Task: estimate the HSE result for Hf_In point defect close to the interface of amorphous HfO2 on amorphous In2O3 (3.0 Å from interface 1 in a-In2O3, coordinated by 6 O) (remark: one site in one model).
Answer: total spin magnetization in charge state +3 0.00 μ_B, d(Hf–O), shortest bond of the Hf atom, q = +3 2.010 Å and net atomic charge on the Hf atom from IAO population analysis, charge state +3 1.62 e

Q: What does HSE give for an extra oxygen atom in an interstitial position near the SiO2/SiC(11-20) boundary (4H polytype) (1.4 Å into the 4H-SiC from interface 1, bonded to 2 Si at charge +2, bonded to 3 Si at charge -2) (remark: one site in one model; the defect moves or rebonds away from this site)?
A: The total spin magnetization in charge state -1 is 1 μ_B, the d(O–Si), shortest bond of the O atom, q = -1 is 1.579 Å, the net atomic charge on the O atom from IAO population analysis, charge state -1 is -0.94 e and the highest Hirshfeld atomic spin density, on Si, q = -1 is 0.50 μ_B.